Computed values

Cr3Si-type V3Ge by LDA -> spin moment of V 0.00 μB
D022 VPt3 by r2SCAN+rVV10 -> spin moment of V 1.32 μB, spin moment of Pt 0.09 μB; vs experiment: VPt3 (phase not stated): ordered moment = 1 μB (for V, 1.7 K, atomically ordered)
cubic V3Si by vdW-DF-cx -> spin moment of V 0.00 μB
D022 VAl3 by RPBE -> spin moment of V 0.00 μB